Calculated properties

Within r2SCANh, CdMgPb2Se6Sn2 (space group #5) (remark: doubtful: it includes the strain energy of another functional's geometry) is found to have an energy relative to the composition-weighted average of PbCdSnSe3 and PbMgSnSe3 in their Imm2 forms of -0.988 meV per atom.